Computed values

transition-state theory on r2SCAN+rVV10 (no better than guessing on published processes) predicts that the initial uptake of tetrakis(dimethylamido)hafnium after the inhibitor 3-hexyne (100 Pa; a layer with a one-molecule gap in each cell wherever it stays) on clean W(110) compared with amorphous TiO2 with an OH density of 4.1 nm⁻² (precursor at 10 Pa) (remark: this method missed its lab check on sticking probabilities; first steps on ideal surfaces, not a film's selectivity; one patch of a glass that a learned potential made; this approach missed its lab check on selectivity; uptake on TiO2 is rough; uptake on W(110) is rough) has a log10 of the uptake rate on W(110) over that on TiO2 (150 °C) of -5.3, a log10 of the uptake rate on W(110) over that on TiO2 (250 °C) of -8.1 and a log10 of the uptake rate on W(110) over that on TiO2 (350 °C) of -8.4.